Calculated properties

1. ZrTi3Ni12 (P-3m1): a learned potential, harmonic, on a structure that the potential relaxed and DFT didn't minimum optical mode frequency at Γ from a machine-learning force field (MLFF, imaginary modes negative) 104 cm^-1, MLIP highest zone-center phonon frequency without the non-analytical correction 296 cm^-1, lowest phonon frequency at cell-doubling wavevectors from a machine-learning potential (negative if imaginary) 61 cm^-1, largest imaginary phonon frequency from a machine-learning potential (given as negative, 0 if none) 0 cm^-1, MLIP maximum phonon frequency 296 cm^-1, MLIP-predicted mean phonon wavenumber 206 cm^-1
2. Ni<sub>2</sub>TiS<sub>3</sub> (P-3m1, #164): PET-OMat, harmonic (on a structure that the potential relaxed and DFT didn't) minimum optical mode frequency at Γ from a machine-learning force field (MLFF, imaginary modes negative) 77 cm^-1, MLIP highest zone-center phonon frequency without the non-analytical correction 392 cm^-1, lowest phonon frequency at cell-doubling wavevectors from a machine-learning potential (negative if imaginary) 50 cm^-1, largest imaginary phonon frequency from a machine-learning potential (given as negative, 0 if none) 0 cm^-1, MLIP maximum phonon frequency 418 cm^-1, MLIP-predicted mean phonon wavenumber 221 cm^-1
3. MoCoBa<sub>2</sub>O<sub>6</sub> (No. 225), element: Mo: PET-OMat, harmonic (on a structure that the potential relaxed and DFT didn't) minimum optical mode frequency at Γ from a machine-learning force field (MLFF, imaginary modes negative) 116 cm^-1, MLIP highest zone-center phonon frequency without the non-analytical correction 710 cm^-1, lowest phonon frequency at cell-doubling wavevectors from a machine-learning potential (negative if imaginary) 73 cm^-1, largest imaginary phonon frequency from a machine-learning potential (given as negative, 0 if none) 0 cm^-1, MLIP maximum phonon frequency 723 cm^-1, MLIP-predicted mean phonon wavenumber 287 cm^-1
4. Li2PdCuH6 (Fm-3m): PET-MAD, harmonic (on a structure that the potential relaxed and DFT didn't) minimum optical mode frequency at Γ from a machine-learning force field (MLFF, imaginary modes negative) 110 cm^-1, MLIP highest zone-center phonon frequency without the non-analytical correction 1682 cm^-1, lowest phonon frequency at cell-doubling wavevectors from a machine-learning potential (negative if imaginary) 84 cm^-1, largest imaginary phonon frequency from a machine-learning potential (given as negative, 0 if none) 0 cm^-1, MLIP maximum phonon frequency 1729 cm^-1, MLIP-predicted mean phonon wavenumber 626 cm^-1